DFT results

PET-OMat-S (machine-learned potential) predicts that AlNb$_2$Mo (space group P4/mmm) has a Debye temperature derived from elastic moduli of 348.4 K.
r²SCAN predicts that BaCaV$_2$O$_7$ (space group C2) has a Debye temperature derived from elastic moduli of 338.1 K.
r²SCAN predicts that Ta$_2$WAl (space group P4/mmm) has a Debye temperature derived from elastic moduli of 335.3 K.
r²SCAN predicts that Nb$_6$AgPd$_3$ (space group Amm2) has a Debye temperature derived from elastic moduli of 325.8 K.